| Compound | Space group | Case | Method | Result |
|---|---|---|---|---|
| YAg2Si2 | I4/mmm | Sr substituting for Y, 1 in 5 | DFT-r2SCAN | density of states within about 0.4 eV of the Fermi level 0.226 states/eV per atom |
| Rh3Al | I4/mmm | Pb substituting for Al, 1 in 8 | DFT-HSE06 | density of states within about 0.4 eV of the Fermi level 0.496 states/eV per atom |
| In₂Pd₅FeMg₆ | P1, No. 1 | two dopants in close proximity | r²SCAN+rVV10 | density of states within about 0.4 eV of the Fermi level 0.381 states/eV per atom; spin polarisation near the Fermi level -10.27 %; net spin moment of the cell 4.396 μB; largest spin moment on one atom 2.670 μB |
| B11 TiAu | P4/nmm | Zn substituting for Au, 1 in 16 | DFT-PBEsol | density of states within about 0.4 eV of the Fermi level 0.587 states/eV per atom |
| RuBa₂LiO₆ | Fm3̄m, No. 225 | substitutional Sr impurity at the Ba site, 1/8 substitution | BLYP | density of states within about 0.4 eV of the Fermi level 0.551 states/eV per atom; net spin moment of the cell 0.001 μB; largest spin moment on one atom 0.000 μB |
| TiZr₄HfN₆ | P3m1, No. 156 | - | DFT-PBEsol | density of states within about 0.4 eV of the Fermi level 0.337 states/eV per atom |
| Ru2CoNiAl4 | Cmmm | - | DFT-PBEsol | density of states within about 0.4 eV of the Fermi level 0.379 states/eV per atom; energy of mixing from RuCoAl2 and RuNiAl2 in the P4/mmm structure -9.110 meV/atom |
| BiAg₂BaP | P4/nmm, No. 129 | substitutional Au impurity at the Ag site (4-fold site), 1/16 substitution | DFT-HSE06 | density of states within about 0.4 eV of the Fermi level 0.193 states/eV per atom |
| Ca₃NTe | Pm3̄m, No. 221 | - | AM05 | density of states within about 0.4 eV of the Fermi level 0.459 states/eV per atom |
| L10 PtCo | P4/mmm, No. 123 | substitutional Ir impurity at the Pt site, with 12.5% iridium | DFT-HSE06 | density of states within about 0.4 eV of the Fermi level 0.374 states/eV per atom; spin polarisation near the Fermi level -34.08 %; net spin moment of the cell 21.23 μB; largest spin moment on one atom 2.487 μB |
| Ag₅Pd₆Mg | C2/m, No. 12 | neutral Pd-site vacancy (next to 7 Ag, 1 Mg and 4 Pd), cell size N_atoms = 36 | HSEsol | density of states within about 0.4 eV of the Fermi level 0.264 states/eV per atom |
| A15 Mo3Si | Pm-3n | Fe substituting for Si, 1 in 8 | DFT-PBEsol | density of states within about 0.4 eV of the Fermi level 0.548 states/eV per atom; spin polarisation near the Fermi level -11.77 %; net spin moment of the cell 2.546 μB; largest spin moment on one atom 2.185 μB |
| In₂Sc₃Te₆ | C2/m, No. 12 | - | DFT (LDA) | density of states within about 0.4 eV of the Fermi level 0.296 states/eV per atom |
| PdPt₄MgSb | P4/mmm, No. 123 | neutral Pd antisite on the Mg site, cell size N_atoms = 28 | optB88-vdW | density of states within about 0.4 eV of the Fermi level 0.553 states/eV per atom |
| In₃Ca | P6₃/mmc, No. 194 | neutral Ca antisite on the In site, cell size N_atoms = 24 | DFT-r2SCAN | density of states within about 0.4 eV of the Fermi level 0.486 states/eV per atom |
| Al₆Ni₃NbTa₂ | Cm, No. 8 | - | DFT-PBEsol | density of states within about 0.4 eV of the Fermi level 0.644 states/eV per atom |